Simulation summary

| Crystal | Symmetry | Method | Enthalpy of formation [eV/atom] |
|---|---|---|---|
| Y2NiGe4 | #38 | r2SCAN meta-GGA | -0.7 |
| BaSr19 | #123 | r2SCAN meta-GGA | 0.0 |
| KHg2Br4 | P1 | r²SCAN+rVV10 | -0.9 |
| C6H4CuN5 | #2 | r²SCAN+rVV10 | 0.1 |
| Y7Ir2S2 | #44 | r2SCAN meta-GGA | -1.2 |
| La2OS2 | #72 | r2SCAN meta-GGA | -3.0 |
| Zr3Zn2Al3 | #63 | r2SCAN meta-GGA | -0.5 |
| SrPd3In3 | P63/m | r2SCAN meta-GGA | -0.6 |